Crystal & Symmetry & Case & Method & Remark & Result \\
\hline
Ni$_{4}$Fe$_{3}$ & R3, #146 & - & HSE06 & - & average DOS within approximately ±0.2 eV of the Fermi level 0.358 states/eV per atom; spin polarization ratio near the Fermi energy -45.19 %; maximum local spin moment 3.283 μ_B \\
Y5Se4S & I4/mmm & - & OFR2 & - & average DOS within approximately ±0.2 eV of the Fermi level 0.488 states/eV per atom \\
GaMg$_{2}$Zr & I4/mmm, #139 & using the ZrIn$_{2}$Ga cell parameters & r2SCAN & - & average DOS within approximately ±0.2 eV of the Fermi level 1.009 states/eV per atom; ⟨v$_{F}$⟩ 3.201 10⁵ m/s \\
PdSnTe$_{3}$Se & P3m1, #156 & biaxial ε$_{∥}$ = +1.5%, (0001) plane & r2SCAN+rVV10 & - & average DOS within approximately ±0.2 eV of the Fermi level 0.395 states/eV per atom \\
V$_{2}$La & P6/mmm, #191 & - & PBEsol+U & not the ground state; doubtful & average DOS within approximately ±0.2 eV of the Fermi level 1.609 states/eV per atom; ⟨v$_{F}$⟩ 2.627 10⁵ m/s \\
Li2IrBr2Cl4 & P-1 & +2% biaxial strain in the (001) plane, other dimensions held & rev-vdW-DF2 & - & average DOS within approximately ±0.2 eV of the Fermi level 0.820 states/eV per atom; strain energy per atom 2.744 meV per atom; average of the two in-plane principal stresses (tension taken as positive) 1.129 GPa \\
D019 Ti3Sn & P63/mmc & - & PBEsol & doubtful: the average over energy may be far from the value at the Fermi level itself, and can even change the other way & average DOS within approximately ±0.2 eV of the Fermi level 1.068 states/eV per atom \\
Ni$_{2}$Ti & Immm, #71 & using the VNi$_{2}$ cell parameters & r2SCAN & - & average DOS within approximately ±0.2 eV of the Fermi level 0.699 states/eV per atom; ⟨v$_{F}$⟩ 3.740 10⁵ m/s \\